First-principles data

r2SCAN+rVV10 predicts that Re on W's site beside a vacancy of Se in free-standing monolayer 2H-WSe2 (remark: a lower bound, as the guest's own compounds aren't counted; not checked against measurements) has an E_f(q = 0), W-rich, μ_Re = μ(hcp Re) of 2.89 eV and an E_f(q = 0), Se-rich, μ_Re = μ(hcp Re) of 2.08 eV.

RPBE + transition-state theory with a kT/h prefactor predicts that trivalent Si center back-bonded to two Si atoms and one O atom near the Si(001)/SiO2 interface (1.2 Å into the Si from interface 1, total charge 0, reaction: Si• + H2S → Si-SH + H) (remark: one path at one site in one model; the bonds that change differ from those named; the released atom ends up bonded, not free; not checked against measurements) has a log10(k_rev/s⁻¹) with zero-point energy correction at 125 °C of 5.6 and a log10(k_rev/s⁻¹) with zero-point energy correction at 400 °C of 8.8.